Simulation summary

At the GGA-PBE level, TaNbC2 (space group #123) (at a pressure of 5 GPa) shows a density of states within about 0.2 eV of the Fermi energy of 0.331 states/eV per atom and a Fermi-surface average of v_F of 8.717 10⁵ m/s.
At the GGA-PBE level, Sr2BiTaO6 (space group #123) (at a pressure of 3 GPa) shows a density of states within about 0.2 eV of the Fermi energy of 0.098 states/eV per atom.
At the WC level, Cu3Au5 (space group #139) (-2.4% uniaxial strain parallel to [110]) shows a density of states within about 0.2 eV of the Fermi energy of 0.276 states/eV per atom.
At the GGA-PBEsol level, Cs2TeBrF6 (space group #225) shows a density of states within about 0.2 eV of the Fermi energy of 0.403 states/eV per atom.
According to GGA-PBE, AgInTe2 (space group R3m) (-1.6% biaxial strain in the (11-20) plane) has a density of states within about 0.2 eV of the Fermi energy of 0.451 states/eV per atom and a Fermi-surface average of v_F of 6.220 10⁵ m/s.
According to GGA-PBE, CrN (space group P63/mmc) (on the lattice of MoN) (remark: doubtful) has a density of states within about 0.2 eV of the Fermi energy of 1.000 states/eV per atom.
At the LDA level, 1T-TiSe2 ((0001) in-plane biaxial strain of -2.4%, no out-of-plane cell relaxation) shows a density of states within about 0.2 eV of the Fermi energy of 0.340 states/eV per atom, a Fermi-surface average of v_F of 4.757 10⁵ m/s, an energy difference ΔE with respect to the unstrained lattice of 11.88 meV atom⁻¹ and a mean in-plane stress σ_∥ (positive = tensile) of -4.191 GPa.
According to GGA-PBEsol, InAlPBi (space group #160) (remark: doubtful) has a density of states within about 0.2 eV of the Fermi energy of 0.032 states/eV per atom.
At the r²SCAN level, CaF2-type CoSi2 (under biaxial strain of +1.6% in the (001) plane) shows a density of states within about 0.2 eV of the Fermi energy of 0.327 states/eV per atom, a Fermi-surface average of v_F of 7.684 10⁵ m/s, an energy difference ΔE with respect to the unstrained lattice of 4.394 meV atom⁻¹ and a mean in-plane stress σ_∥ (positive = tensile) of 3.588 GPa.
At the GGA-PBE level, PtNiCu2 (space group #8) shows a density of states within about 0.2 eV of the Fermi energy of 0.878 states/eV per atom, a Fermi-surface average of v_F of 2.757 10⁵ m/s and a largest local magnetic moment (spin contribution) of 0.197 μB.
According to GGA-PBE, Heusler Rh2CuSn has a density of states within about 0.2 eV of the Fermi energy of 0.401 states/eV per atom, a Fermi-surface average of v_F of 5.081 10⁵ m/s, an isotropic shear modulus μ (Hill approximation) of 64.56 GPa, a Young's modulus (Voigt–Reuss–Hill average) of 172.9 GPa, a C11 of 224.9 GPa and a C12 of 156.0 GPa.
According to GGA-PBE, CrZrCN (space group #160) (under biaxial strain of -1% in the (0001) plane) (remark: not the ground state) has a density of states within about 0.2 eV of the Fermi energy of 0.565 states/eV per atom, a Fermi-surface average of v_F of 3.060 10⁵ m/s, a spin polarization near the Fermi level of 51.93 % and a largest local magnetic moment (spin contribution) of 2.076 μB.